First-principles data

compound & case & method & calculated widest gap near the Fermi level [eV] & calculated gap between filled and empty levels [eV] \\
\hline
Cl1 O1 Tl1 & Cl-site S in a sheet, 1 in 8 & r2SCAN meta-GGA & 0.819 & 0.819 \\